Simulation summary

With PBEsol, we obtain for a (10-10) slab of hexagonal Mn3LaGe2 (P63/mmc) (slab thickness = 10.5 Å) (remark: doubtful) a surface energy of 1.87 J/m2.